Q: What does HSE06-D3(BJ)//r2SCAN+rVV10 give for the reaction Ge2H6(g) → GeH3* + GeH3* (dissociative adsorption) at the two atoms of one dimer (bare Si and bare Si) on Si(001)-(2×1):Br surface, apart from the reacting sites (2.36 nm² simulation cell) (remark: not checked against measurements)?
A: The E_ads before reaction (negative = bound) is -0.95 eV and the overall reaction energy, from the separated reactants to the product is -2.76 eV.

Q: What does r2SCAN+rVV10 give for the reaction O-Hf(NEtMe)3* + H2S → O-Hf(NEtMe)2(SH)* + HNEtMe (co-reactant's ligand exchange; following O-H* + Hf(NEtMe)4 → O-Hf(NEtMe)3* + HNEtMe; the grafted Hf is bonded to one O and one OH of the surface) on α-cristobalite SiO2(101) with 4.9 single silanols per nm² (1.63 nm² cell) (remark: not checked against measurements)?
A: The E_ads before reaction (negative = bound) is -0.48 eV, the reaction energy ΔE, separated reactants → separated products is -0.22 eV, the reaction energy from separated reactants to separated products, best site found is -0.48 eV, the E_rxn with the gaseous product still adsorbed, relative to the separated reactants is -0.67 eV and the E_des (product) is 0.45 eV.